RPBE on r2SCAN+rVV10 geometries predicts that a shorted metal-ferroelectric-metal structure of Pca2_1 Hf₀.₅Zr₀.₅O₂(001) with Ti-terminated TiN(111) as top and bottom electrodes (8 cation planes thick, ordered alloy, rock-salt TiN strained to fit the film, abrupt single-domain model, polarization counted from cubic fluorite, polarized from bottom to top, with one O vacancy between cation planes 2 and 3 from the bottom, on a site that is threefold in the bulk, one per 79 Å², neutral cell) (remark: not checked against measurements; the film became distorted at an interface) has an uncorrected E_vac relative to O₂ at 0 K of 5.75 eV.